clean Si(001)-(2×1) with a single subsurface Ge dopant atom just under the site, reaction PH3(g) → PH2* + H* (dissociative adsorption) at the two atoms of one dimer (bare Si and bare Si), surface cell area 2.36 nm² / transition-state theory on rev-vdW-DF2//r²SCAN+rVV10 (remark: r2SCAN+rVV10 missed its lab check on barriers) / log10 of the rate constant in s⁻¹ from the adsorbed state at 1000 °C 10.1